{"compound": "NbZr2SiC4", "space_group": "No. 156", "method": "HSE06 hybrid DFT", "formation energy [eV per atom]": -0.08}
{"compound": "CsCaAt3", "space_group": "No. 194", "method": "r2SCAN meta-GGA", "formation energy [eV per atom]": -1.87}
{"compound": "Ru2Pt3Ag", "space_group": "No. 123", "method": "r2SCAN meta-GGA", "formation energy [eV per atom]": 0.04}
{"compound": "SbAsTeSe2", "space_group": "No. 8", "method": "rVV10", "formation energy [eV per atom]": -0.13}
{"compound": "NiInSn", "space_group": "No. 139", "method": "DFT-LDA", "formation energy [eV per atom]": -0.18}
{"compound": "BaTl2Te4", "space_group": "No. 66", "method": "DFT-LDA", "remark": "doubtful: it includes the strain energy of another functional's geometry", "formation energy [eV per atom]": -0.52}
{"compound": "Nb3Zn", "space_group": "No. 221", "method": "SG4", "formation energy [eV per atom]": 0.03}
{"compound": "TaRhRu", "space_group": "P63/mmc", "method": "MS-PBEl", "formation energy [eV per atom]": -0.36}
{"compound": "Zn5SSe4", "space_group": "R3m", "method": "PBEsol+D3(BJ)", "formation energy [eV per atom]": -0.65}
{"compound": "HfTi2SiO8", "space_group": "No. 44", "method": "DFT (PBEsol)", "formation energy [eV per atom]": -3.11}
{"compound": "CdSbSe3", "space_group": "No. 148", "method": "r²SCAN+D4", "remark": "doubtful: it includes the strain energy of another functional's geometry", "formation energy [eV per atom]": -0.30}
{"compound": "V5FeRu2", "space_group": "No. 65", "method": "PET-OMat-S (machine-learned potential)", "formation energy [eV per atom]": -0.25}
{"compound": "ordered MgGe0.5Si0.5N2", "space_group": "No. 82", "method": "RPA@r²SCAN", "formation energy [eV per atom]": -0.98}
{"compound": "calcium metatantalate", "space_group": "No. 12", "method": "r2SCAN meta-GGA", "formation energy [eV per atom]": -3.27}
{"compound": "ordered ZrSi0.5Ge0.5O4", "space_group": "No. 119", "method": "LAK", "remark": "doubtful: it includes the strain energy of another functional's geometry", "formation energy [eV per atom]": -3.18}
{"compound": "MgSc2O4", "space_group": "No. 227", "method": "LAK", "remark": "doubtful: it includes the strain energy of another functional's geometry", "formation energy [eV per atom]": -3.62}
{"compound": "TiCoCuAl", "space_group": "No. 47", "method": "HSE06 hybrid DFT", "remark": "doubtful: it includes the strain energy of another functional's geometry", "formation energy [eV per atom]": -0.19}
{"compound": "NiCu2", "space_group": "No. 12", "method": "SevenNet-0 (machine-learned potential)", "formation energy [eV per atom]": 0.03}
{"compound": "Cs4TeHI", "space_group": "No. 107", "method": "r2SCAN meta-GGA", "formation energy [eV per atom]": -1.15}
{"compound": "PtGaGe", "space_group": "No. 216", "method": "r2SCAN meta-GGA", "formation energy [eV per atom]": -0.49}
{"compound": "BaZrS3", "space_group": "Cmmm", "method": "PET-OMat-S (machine-learned potential)", "formation energy [eV per atom]": -1.79}
{"compound": "PtSi2", "space_group": "Fm-3m", "method": "DFT (PBEsol)", "formation energy [eV per atom]": -0.48}
{"compound": "A15 Nb3Pt", "method": "r2SCAN meta-GGA", "formation energy [eV per atom]": -0.46}
{"compound": "CGe2Pb2Si3", "space_group": "No. 5", "method": "TPSS", "remark": "doubtful: it includes the strain energy of another functional's geometry", "formation energy [eV per atom]": 0.41}
{"compound": "Sr4Se3Te", "space_group": "I4/mmm", "method": "PBEsol+D3", "formation energy [eV per atom]": -1.98}
{"compound": "Ga5Al2As4Sb3", "space_group": "No. 160", "method": "DFT (PBEsol)", "formation energy [eV per atom]": -0.21}
{"compound": "AgScGeO4", "space_group": "I-4", "method": "SevenNet-l3i5 (machine-learned potential)", "formation energy [eV per atom]": -1.92}
{"compound": "WTe2O8", "space_group": "No. 164", "method": "r²SCAN+rVV10", "formation energy [eV per atom]": -1.15}
{"compound": "gallium(III) telluride", "space_group": "No. 109", "method": "WC", "formation energy [eV per atom]": -0.25, "experiment": "Ga2Te3 (F-43m): formation enthalpy = -193 kJ/mol (298 K, calorimetry)"}
{"compound": "selenium dioxide", "space_group": "No. 19", "method": "HSE06 hybrid DFT", "remark": "doubtful: it includes the strain energy of another functional's geometry", "formation energy [eV per atom]": -0.59, "experiment": "SeO2 (P42/mbc): formation enthalpy = -225.35 kJ/mol (298 K)"}
{"compound": "TaNb3C4", "space_group": "Pm-3m", "method": "DFT (PBEsol)", "formation energy [eV per atom]": -0.64}
{"compound": "TiIrBi", "space_group": "No. 216", "method": "WC", "formation energy [eV per atom]": -0.45}